According to RPBE//rev-vdW-DF2, the step in which adsorbed AlH(CH₃)₂ and adsorbed TaI₅ react to give adsorbed AlH(CH₃)₂I and adsorbed TaI₄ on Al-terminated Al₃Ta(110) (remark: only an estimate, as no saddle converged) has an Ea relative to separately adsorbed reactants of 0.91 eV.

At the rev-vdW-DF2 level, the reaction RhCp(CO)2* + O* → Rh(CO)2* + cyclo[CH(O)CHCHCHCH]* on Rh(111) precovered with 10.2 O per nm² (1.57 nm² of surface per periodic cell) (remark: this method missed its lab check on clean surfaces' barriers; the barrier may be far too high, as the path may not begin at the reactant's lowest pose; the layer rearranges into a higher form than its reference, and a lower one may exist; the barrier may be too low, as DFT didn't follow the whole path; only an estimate, as no saddle converged) shows an Ea relative to separately adsorbed reactants of 3.13 eV.

At the r²SCAN+rVV10//rev-vdW-DF2 level, the reaction CH2C(O)O* + O* → CHC(O)O* + OH* on Ru(10-15) (remark: the same calculation in rev-vdW-DF2 missed its lab check) shows an Ea relative to separately adsorbed reactants of 1.53 eV.

At the r²SCAN+rVV10//rev-vdW-DF2 level, TaBr₂* + H* → TaBr* + HBr* on the N-terminated ε-TaN(101̄1) surface (remark: the same calculation in rev-vdW-DF2 missed its lab check; only an estimate, as no saddle converged) shows an Ea relative to separately adsorbed reactants of 3.29 eV.

According to RPBE//rev-vdW-DF2, the step in which adsorbed Al(C₂H₅)₃ and adsorbed RhCl(CO)₂ react to give adsorbed Al(C₂H₅)₃Cl and adsorbed Rh(CO)₂ on Al/Rh-terminated RhAl(110) (remark: a lower path, on which other bonds change too, may exist) has an Ea relative to separately adsorbed reactants of 0.38 eV.

At the rev-vdW-DF2 level, the reaction Ir(C2H4)2(acac)* + O* → Ir(C2H4)2* + CH3C(O)2CHC(CH3)O* on Ir(211) (acac: acetylacetonate) (remark: this method missed its lab check; only an estimate, as no saddle converged) shows an Ea relative to separately adsorbed reactants of 2.09 eV.

According to optB88-vdW//rev-vdW-DF2, the surface reaction Mo(NH)I₃(ads) + H(ads) → Mo(NH)I₂(ads) + HI(ads) on Mo/N-terminated β-Mo₂N(001) (remark: the same calculation in rev-vdW-DF2 missed its lab check; the program warned about an electronic state; close to its periodic image, so may depend on the cell's size; only an estimate, as no saddle converged) has an Ea relative to separately adsorbed reactants of 2.35 eV.

According to rev-vdW-DF2, the reaction NiCl2* + SiCl3* → NiCl* + SiCl4* on Ni-terminated δ-Ni2Si(100) (axes b < a < c) (remark: this method missed its lab check; further bonds break past the saddle) has an Ea relative to separately adsorbed reactants of 1.12 eV.